DFT results

With RPBE ΔSCF on r2SCAN+rVV10 geometries, we obtain for a surface Al atom (bonded to 8 Al, and to C of the adsorbate; 0.2 Å above the adsorbate-free surface's top heavy atom) beside intact adsorbed HCOOH on bare Al(111) (coverage 0.91 per nm²) (remark: its lab check passed, but had no case like this) a core-level Al 2p3/2 binding energy (from the Fermi level, calibrated to one measured line) of 72.63 eV and a core-level Al 2p3/2 binding-energy shift (relative to the substrate's own line) of -0.02 eV.